Computed values

r2SCAN predicts that the (101) surface plane of Ni5SiB [#123] has a vacuum work function of 4.3 eV.
r2SCAN predicts that the (100) surface plane of Cu2GeTe2Se [#44] has a vacuum work function of 5.1 eV.
r2SCAN gives the (111) surface of Mg3Pd3Au2 [Pmmm] a vacuum work function of 4.1 eV.
r²SCAN+rVV10 gives the (100) surface plane of NaCl-type holmium monoantimonide a vacuum work function of 4.2 eV.
r2SCAN predicts that the (102) surface plane of Mn2Pd3Sn [#12] has a vacuum work function of 4.4 eV.
r2SCAN gives the (112) surface plane of Nb5Cu [#65] a vacuum work function of 4.2 eV.
r²SCAN+rVV10 gives the (111) surface plane of ScRh3B [#221] a vacuum work function of 4.9 eV.
r2SCAN predicts that the (110) surface plane of WRu2Be [#225] has a vacuum work function of 4.9 eV.
r2SCAN predicts that the (11-23) surface plane of Hf6ON [#148] has a vacuum work function of 3.9 eV.
r2SCAN gives the (211) surface of V6GeSi [Pm-3] a vacuum work function of 4.0 eV.
r2SCAN gives the (131) surface of Y3Mg2Pd3 [Cmcm] a vacuum work function of 3.6 eV.
r²SCAN+rVV10 gives the (001) surface of V5Se2 [I4/mmm] a vacuum work function of 4.3 eV.